The reaction imidazole → N2C3H3* + H* (by N-H scission, opening one of the surface's Si-O bonds) on amorphous SiO2 film surface with an areal OH density of 4.1/nm² (1.45 nm² cell, gas at 10 Pa) was studied in transition-state theory on ωB97M-V//r2SCAN+rVV10 (remark: r2SCAN+rVV10 missed its lab check on sticking probabilities; one patch of a glass that a learned potential made; the slab has a lower form; with estimated vibrations), where its log10 of the rate constant from the adsorbed state in s⁻¹ at 250 °C equals -10.3.